{"compound": "perovskite BaTiO3 with 6 La for Ba and 6 Al for Ti in 8 formula units", "system": "one quasi-random cell, stress-free, space group Ama2, pseudocubic axes a ≤ b ≤ c", "method": "LDA", "remark": "not checked against measurements; includes local shifts around the defects", "mean Ti polar displacement ⟨ua⟩ [Å]": 0.000, "mean Ti polar displacement along the b axis [Å]": 0.005, "average c-axis polar displacement of titanium atoms [Å]": 0.005, "ionic polarisation using formal charges [μC/cm²]": 0.5}